Simulation summary

r2SCAN meta-GGA run on NiSn8Sr2 in P4/mmm finished: mean atomic volume = 26 A^3/atom
r2SCAN meta-GGA run on Cu3Ni in Pnma finished: plasma frequency = 5.26 eV, rms Fermi velocity ⟨v_F²⟩^(1/2) = 5.03 ×10⁵ m/s, product of electrical resistivity ρ and carrier mean free path λ = 9.42 ×10⁻¹⁶ Ω m², ω_p,min = 5.14 eV, maximum Drude plasma frequency = 5.35 eV, ρ_0λ along the best axis = 8.53 ×10⁻¹⁶ Ω m²